DFT results

the gas-phase dissociation CoCp(CO)(CNMe)⁻ → CoCp(CO) + CNMe⁻ (as loosely held pieces) (CNMe: methyl isocyanide) was studied in ωB97M-V//ωB97X-D3(BJ) (remark: not checked against measurements; the double hybrid and the other functionals disagree; spin-contaminated), where its dissociation energy at 0 K equals 1.58 eV.

W in Pm-3n (A15-type structure) was studied in PBEsol, where its lattice constant a equals 5.032 Å. In the lab, W (Pm-3n) shows a = 5.04 Å (β (A15), unstable phase).

The band of the torsion of OH bonded to Ga (one mode per cell) at the reacting site before the step O-H* + O-AlMe2* → (O)2AlMe* + CH4 (earlier: AlMe3 monomer binds at O-H and loses Me as CH4) on a-InGaZnO4 (6.9 OH/nm²) (supercell cross-section 1.2 nm²) was studied in r2SCAN+rVV10 (remark: such values missed their lab check in r2SCAN+rVV10; one small patch, and a learned potential made the glass; noisy force constants), where its harmonic wavenumber equals 398 cm-1 and its harmonic wavenumber with D in place of H equals 291 cm-1.

H transfer from adsorbed N2H4 to the surface, leaving adsorbed NH2NH, on Ir(211) already bearing 1.6 MeCp ligands per square nanometer (cell cross-section 1.82 nm^2) was studied in RPBE//rev-vdW-DF2, where its activation barrier from the adsorbed reactant equals 0.63 eV and its reverse activation barrier from the separately adsorbed products equals 1.28 eV.

Within r2SCAN, an O atom (bonded to 4 In at 2.19 Å) in amorphous In2O3 (defect-free, quenched sample 7) (remark: such values missed their lab check; a learned potential made the glass) is found to have a quadrupole coupling C_Q of ¹⁷O of 2.25 MHz and a field-gradient asymmetry η of 0.40.

Within rev-vdW-DF2, HCO on PF3-precovered Rh(111) (3.0 PF3/nm²) (cell cross-section 1.01 nm^2) (remark: this method missed its lab check on clean surfaces) is found to have a formation energy (against CH4(g), H2O(g) and H2(g)) of 1.19 eV.

The Ca_Al-H_i complex in corundum (Al2O3) (charge +2, spin 1, about C1 symmetry, nucleus: Al with 6 O at 1.80 to 2.12 Å, 5.85 Å from the atom with the most spin) was studied in PBEsol on HSE06 geometries (remark: the isotropic part lacks core polarization), where its isotropic ²⁷Al hyperfine coupling a equals -6.91 MHz and its axial ²⁷Al hyperfine coupling b (A∥ = a + 2b) equals 0.06 MHz.

The band of the symmetric C-H stretch of CH3 bonded to Al (2 modes per cell) at the reacting site after the step O-SiMe3* + AlMe3 → O-AlMe2* + SiMe4 (earlier: SiMe3(NMe2) binds at O-H and loses NMe2 as HNMe2) on Q³ α-cristobalite SiO2(101) surface (4.9 SiOH nm⁻²) (supercell cross-section 1.6 nm²) was studied in PBEsol (remark: such values missed their lab check in r2SCAN+rVV10; the product may have lower forms), where its harmonic wavenumber (intensity-weighted mean) equals 2919 cm-1.

Within PBE0-D3(BJ) on r2SCAN+rVV10 geometries, one N2 molecule in amorphous Na2Si2O5 (remark: not checked against measurements; a learned potential made the glass) is found to have a solution energy at the lowest site (from the free gas, negative if bound, median over 5 cells) of -0.03 eV.

polar o-HfO2 co-doped on the cation sublattice with Ca (6.25%) and Ta (12.5%) (fully relaxed (zero stress), one Hf26Ta4Ca2O64 SQS realization, single ferroelectric domain, Voigt axes 1 ∥ long lattice vector and 3 ∥ P counted from fluorite) was studied in LDA (remark: not checked against measurements), where its elastic constant C11 equals 395 GPa, its elastic constant C22 equals 403 GPa, its elastic constant C33 equals 399 GPa, its elastic constant C23 equals 140 GPa, its elastic constant C13 equals 134 GPa and its elastic constant C12 equals 159 GPa.

Within r2SCAN-D4//ωB97X-D3(BJ), gas-phase ligand exchange between NiCl2 and SiH2Cl2 to form NiHCl and SiHCl3 (remark: not checked against measurements) is found to have a transition-state enthalpy at 298 K (relative to the separated reactants, triplet path, step 2 of 2) of 30.4 kJ/mol.

a freestanding Hf0.5Zr0.5O2 membrane with (101) faces and 8 cation layers, derived from the polar oIII polymorph (Pca2_1) (polarized along c, alternating planes of hafnium and zirconium, 1 oxygen per 37 Å² of each face exchanged for 2 chlorine apiece) was studied in PBEsol on r2SCAN+rVV10 geometries (remark: not checked against measurements; it may have no barrier to the lower form; only metastable), where its vacuum level at the polarization's positive face minus that at its negative face equals -1.62 eV.